First-principles data

formula  system  functional  remark  initial-state O 1s core-level binding energy shift relative to the O average in the defect-free film [eV]  initial-state chemical shift of the O 1s XPS binding energy from the same atom's defect-free value [eV]
InGaZnO₄ in the amorphous phase  O atom (bonded to 2 In and 1 Ga; 3.36 Å from the defect) at an O vacancy holding two H (charge +2; as one H on metal and a hydroxyl; the missing O was bonded to 1 In, 1 Ga and 1 Zn; nearest metals Ga at 1.8 Å, In at 2.4 Å, Zn at 2.5 Å, Zn at 3.0 Å and Ga at 3.6 Å)  DFT (r2SCAN)  not checked against measurements; a learned potential made the glass; without the cell's charged background, about 0.2 eV higher per unit of positive charge; with the core hole its sign may differ  0.14  -0.12